Simulation summary

Task: estimate the r2SCAN result for Ba2Pd6InSn (C2/m).
Answer: theoretical energy band gap 0.0 eV

Q: What does HSE06 give for ZrY2Cs2Se6 (C2/m, no. 12)?
A: The theoretical energy band gap is 2.2 eV.